crystal  symmetry  system  functional  remark  result
alpha-aluminum(III) oxide  -  Zr–H defect pair ($\mathrm{Zr_{Al}}$–$\mathrm{H_{i}}$), charge +1, spin 1/2, about C1 symmetry, nucleus: H with 1 O at 1.59 Å and 1 Zr at 1.93 Å, part of the defect and with the most spin  DD-PBE0 on HSE06 geometries  this charge is never the stable one  ¹H Fermi contact coupling 1062 MHz; ¹H anisotropic hyperfine constant b (A∥ = a + 2b) 12.8 MHz; integrated spin magnetization in the atom's Voronoi volume 0.548 electrons
indium monophosphide  -  O–H defect pair ($\mathrm{O_{P}}$–$\mathrm{H_{i}}$), charge +1, spin 1/2, about C3v symmetry, nucleus: H with 1 O at 0.99 Å, part of the defect and with the most spin  DD-PBE0 on HSE06 geometries  this charge is never the stable one  ¹H Fermi contact coupling -9.81 MHz; ¹H anisotropic hyperfine constant b (A∥ = a + 2b) 16.6 MHz; integrated spin magnetization in the atom's Voronoi volume 0.238 electrons
gallium monophosphide  -  Zn–H defect pair ($\mathrm{Zn_{Ga}}$–$\mathrm{H_{i}}$), charge -1, spin 1/2, about Cs symmetry, nucleus: H with 1 P at 1.51 Å, part of the defect, 4.08 Å from the atom with the most spin  DD-PBE0 on HSE06 geometries  this charge is never the stable one  ¹H Fermi contact coupling 377 MHz; ¹H anisotropic hyperfine constant b (A∥ = a + 2b) 0.86 MHz; integrated spin magnetization in the atom's Voronoi volume 0.195 electrons
monoclinic HfO2  P21/c  Zr on Hf's site next to interstitial H, charge 0, spin 1/2, about C1 symmetry, nucleus: H with 1 O at 0.98 Å and 1 Zr at 2.34 Å, part of the defect, 2.34 Å from the atom with the most spin  HSE  this charge is never the stable one  ¹H Fermi contact coupling 8.10 MHz; ¹H anisotropic hyperfine constant b (A∥ = a + 2b) 3.40 MHz; integrated spin magnetization in the atom's Voronoi volume 0.015 electrons; site-projected net spin of s character (PAW sphere) 0.002 electrons
h-boron nitride  #194  N–H defect pair ($\mathrm{N_{B}}$–$\mathrm{H_{i}}$), at the measured lattice, charge -2, spin 1/2, about C1 symmetry, nucleus: H with 1 N at 1.05 Å, part of the defect, 2.74 Å from the atom with the most spin  r2SCAN on HSE06 geometries  -  ¹H Fermi contact coupling -1.24 MHz; ¹H anisotropic hyperfine constant b (A∥ = a + 2b) 7.59 MHz; integrated spin magnetization in the atom's Voronoi volume 0.018 electrons